r2SCAN with the gap of HSE06, with independent particles gives Ca3Ga2O6 (space group P2_1) a film's extinction coefficient k at 193 nm of 0.28 and a film's refractive index n at 193 nm of 2.07.

r2SCAN+U with the gap of HSE06, with independent particles gives BiCrO3 (space group Pnma) a film's extinction coefficient k at 193 nm of 1.81 and a film's refractive index n at 193 nm of 2.96.